{"formula": "MoSSe", "sg": "Cm", "case": "+1.5% biaxial strain in the (100) plane", "xc": "HISS+SOC", "theoretical Eg^dir [eV]": 1.647}
{"formula": "double perovskite Sr2AlTaO6", "sg": "#225", "case": "pressure: 10 GPa", "xc": "DD-PBE0", "theoretical Eg^dir [eV]": 5.812}
{"formula": "NaK4NBr2", "sg": "R-3m", "xc": "TASK", "theoretical Eg^dir [eV]": 0.848}
{"formula": "Na2AgRhCl6", "sg": "#146", "xc": "mBEEF", "theoretical Eg^dir [eV]": 2.439}
{"formula": "orthorhombic Bi2SiO5", "sg": "#36", "xc": "DFT-HSE06", "theoretical Eg^dir [eV]": 4.060}
{"formula": "PbCaS2", "sg": "#166", "xc": "GLLB-SC", "theoretical Eg^dir [eV]": 3.168}
{"formula": "Hf3S2SeTe3", "sg": "#146", "xc": "HISS", "theoretical Eg^dir [eV]": 1.543}
{"formula": "HfZrPtS6", "sg": "#156", "xc": "HSE12", "theoretical Eg^dir [eV]": 2.326}